{"formula": "ZnSr₂Si", "sg": "Amm2, No. 38", "xc": "PET-OMAD-S (machine-learned potential)", "lowest optical phonon frequency at Γ (imaginary shown as negative) [1/cm]": 96.15}
{"formula": "HgZnTe2", "sg": "R3m", "xc": "DFT-r2SCAN", "lowest optical phonon frequency at Γ (imaginary shown as negative) [1/cm]": 27.43, "mean phonon thermal conductivity κph at a temperature of 300 K [W/mK]": 1.857, "in-plane (⊥ c) lattice thermal conductivity at 300 K [W/mK]": 2.039, "mean κ_lat of the monoisotopic crystal at T = 300 K [W/mK]": 1.873}
{"formula": "TiWSe2Te2", "sg": "P-6m2", "case": "on the lattice of NbWSe2Te2", "xc": "r²SCAN+rVV10", "lowest optical phonon frequency at Γ (imaginary shown as negative) [1/cm]": 19.27}
{"formula": "AgCuAl2Te4", "sg": "I-42m", "xc": "DFT (LDA)", "lowest optical phonon frequency at Γ (imaginary shown as negative) [1/cm]": 47.58}
{"formula": "InCu₂Mg₃", "sg": "P4/mmm, No. 123", "case": "+1.5% biaxial strain in the (001) plane", "xc": "DFT-HSE06", "remark": "doubtful: this method may have relaxed the cell to another structure than the given one", "lowest optical phonon frequency at Γ (imaginary shown as negative) [1/cm]": 65.77}
{"formula": "Hf2Rh", "sg": "P-3m1", "xc": "DFT-PBEsol", "lowest optical phonon frequency at Γ (imaginary shown as negative) [1/cm]": 93.64}
{"formula": "Be₄HgS₅", "sg": "I4̄m2, No. 119", "case": "-3% uniaxial strain along [110], other dimensions held", "xc": "DFT-r2SCAN", "lowest optical phonon frequency at Γ (imaginary shown as negative) [1/cm]": 21.09, "one-third of the trace of the high-frequency dielectric tensor": 5.715, "long-wavelength index of refraction (isotropic average)": 2.391}
{"formula": "NiNbGe", "sg": "P6₃mc, No. 186", "xc": "PET-OMat-S (machine-learned potential)", "lowest optical phonon frequency at Γ (imaginary shown as negative) [1/cm]": 136.9}